DFT results

Ta5SbAs3 in Cm was studied in PBEsol, where its formation enthalpy equals -0.47 eV per atom. cesium rubidium palladium chloride (CsRbPdCl6) in F-43m was studied in PET-OMAD-S+D3(BJ) (machine-learned potential), where its formation enthalpy equals -1.36 eV per atom. BaSrCd2As4O14 in P1 was studied in MACE-MPA-0 (machine-learned potential), where its formation enthalpy equals -1.83 eV per atom. Ge3Si7 in Imm2 was studied in PBEsol, where its formation enthalpy equals 0.01 eV per atom. NaCu4O4 in P-3m1 was studied in WC (remark: doubtful: it includes the strain energy of another functional's geometry), where its formation enthalpy equals -0.50 eV per atom. Ti2GeSi3 in C2 was studied in PET-OMat-S (machine-learned potential), where its formation enthalpy equals -0.50 eV per atom. Within PBE, ordered Ta0.5Nb1.5Mo in P-3m1 (remark: doubtful: it includes the strain energy of another functional's geometry) is found to have a formation enthalpy of -0.05 eV per atom. Within SevenNet-0 (machine-learned potential), manganese cobalt boride (MnCoB2) in Pmn2_1 is found to have a formation enthalpy of -0.42 eV per atom. AgAl5 intermetallic in C2/m was studied in PET-MAD-S 1.6 (machine-learned potential), where its formation enthalpy equals 0.00 eV per atom. Within MACE-MPA-0 (machine-learned potential), a sheet of GeBiSbTe4 in R3m (1 layer) (remark: doubtful: it includes the strain energy of another functional's geometry) is found to have a formation enthalpy of -0.17 eV per atom. Within PBEsol, tantalum chromium tungsten nitride (Ta4Cr3WN8) in P-6m2 is found to have a formation enthalpy of -0.88 eV per atom. Within PBE+SOC, rock-salt PbSe in Fm-3m (remark: doubtful: it includes the strain energy of another functional's geometry) is found to have a formation enthalpy of -0.52 eV per atom. When it is measured, the formation enthalpy is -24.6 kcal/mol (298 K). Within MACE-MPA-0 (machine-learned potential), zirconium silicate in C2 is found to have a formation enthalpy of -3.09 eV per atom. When ZrSiO4 (zircon, I41/amd) is measured, the formation enthalpy is -2023.8 kJ/mol (298 K). Within rev-vdW-DF2, B1 zirconium nitride is found to have a formation enthalpy of -1.96 eV per atom. In experiments on ZrN (Fm-3m), the formation enthalpy is -365.3 kJ/mol (298.15 K). Within PET-OMAD-S (machine-learned potential), a sheet of GaAl5Se3S3 is found to have a formation enthalpy of -0.68 eV per atom. ordered Hg0.125Zn0.875S in Pm was studied in PBE+D3(BJ) (remark: doubtful: it includes the strain energy of another functional's geometry), where its formation enthalpy equals -0.78 eV per atom.